Calculated properties

compound  symmetry  system  method  remark  result
TaON  C2/m, no. 12  H interstitial  r²SCAN with HSE06 band edges  -  (+/-) transition level above the valence band 3.05 eV; (+/-) transition level below the conduction band 0.33 eV
Ge2SeS  Pmc21  As on Ge's site, site 2b at 0.5 0.36 0.25  r²SCAN+rVV10 with HSE06 band edges  further charges may be stable  (+/-) transition level above the valence band 0.96 eV; (+/-) transition level below the conduction band 0.59 eV
2H-WSe2  -  Fe-on-W substitution  r²SCAN+rVV10 with HSE06 band edges  -  (+/0) donor level above the valence band 0.32 eV; (+/0) donor level below the conduction band 1.18 eV; (0/-) acceptor level above the valence band 0.81 eV; (0/-) acceptor level below the conduction band 0.69 eV; (-/2-) double acceptor level above the valence band 1.19 eV; (-/2-) double acceptor level below the conduction band 0.31 eV
LaSb3O9  Cmcm, no. 63  O vacancy, Wyckoff site 16h, x = 0.2, y = 0.11, z = 0.1  DD-RSH-CAM  further charges may be stable  (2+/0) transition level above the valence band 3.59 eV; (2+/0) transition level below the conduction band 1.46 eV